When titanium aluminide (TiAl) (space group P4/mmm) (L10 structure, in shear on (001) along [100], other stresses relaxed) is calculated with r²SCAN (remark: run without spin, though a magnetic state lies lower at the highest stress; past the first instability in r2SCAN), the d(Ti–Al) of the most stretched bond at shear strain γ = 21% is 3.288 Å, the d(Ti–Al) of the most stretched bond at shear strain γ = 22% is 3.319 Å, the d(Ti–Al) of the most stretched bond at shear strain γ = 22.8% is 3.343 Å and the d(Ti–Al) of the most stretched bond at shear strain γ = 23.6% is 3.375 Å.